First-principles data

[optB88-vdW on rev-vdW-DF2 geometries] clean Ni(111), ordered monolayer of the alcohol C4H10O (R-OH → RO* + ½ H2, R = butyl), molecules packed at 4.81 per nm², 1 to a cell (remark: not checked against measurements; uncertain by about 0.2 μB): spin moment change Δms of the FM slab on coating = 0.1 μB per molecule